We ran r²SCAN on HSE06 geometries on a Hf-on-Mg substitution (HfMg) in MgO (charge +1, spin 1/2, about D4h symmetry, nucleus: O with 5 Mg at 2.07 to 2.14 Å and 1 Hf at 2.17 Å, 2.17 Å from the atom with the most spin, mean of 4 alike) (remark: in a test radical the isotropic part was over 25% off the all-electron value) and found that its isotropic ¹⁷O hyperfine coupling a is -6.72 MHz and its axial ¹⁷O hyperfine coupling b (A∥ = a + 2b) is -7.17 MHz.
We ran LAK with a full core hole on r²SCAN geometries on an O atom (neighbours Zn at 2.08 Å (which has 4 O), In at 2.15 Å (6 O), In at 2.18 Å (6 O), In at 2.23 Å (6 O); 2.7 Å from the defect) at an O vacancy (charge +2; the missing O was bonded to 1 Ga and 3 Zn; nearest metals Zn at 2.4 Å, Zn at 2.5 Å, Zn at 2.6 Å, Ga at 2.7 Å and In at 3.1 Å) in amorphous In-Ga-Zn-O (In:Ga:Zn = 3:2:1) (1 eV broadening, energies calibrated against the measured ZnO peak) (remark: such values missed their lab check; a learned potential made the glass) and found that its onset of the O K-edge absorption (where the cross-section reaches 0.25 Mb) is 531.47 eV, its centroid of the O K-edge absorption (over 528 to 548 eV) is 538.11 eV, its peak energy of the O K-edge absorption (1st of 3 peaks) is 532.9 eV, its peak energy of the O K-edge absorption (2nd of 3 peaks) is 537.4 eV and its peak energy of the O K-edge absorption (3rd of 3 peaks) is 540.4 eV.
When a Ge-on-Hf substitution (GeHf) in HfSiO$_4$ (I4$_1$/amd) (μ$_{tot}$(q = -1) = 1 μB, μ$_{tot}$(q = -2) = 0 μB) is calculated with HISS (remark: one charge is never the lowest (negative U); this method missed its lab check), the transition level above valence band (-1/-2) is 4.48 eV and the transition level below conduction band (-1/-2) is 3.73 eV.
We ran DD-r²SCAN on the Fe-N pair (Fe$_{Ga}$–N$_{i}$) in GaN (μ$_{tot}$(q = +2) = 4 μB, μ$_{tot}$(q = +1) = 3 μB) (remark: may be a broken-symmetry spin state; such values missed their lab check) and found that its vertical emission energy if radiative (electron capture at charge +2) is 2.09 eV and its vertical photoionization energy (hole release from charge +2) is 1.60 eV.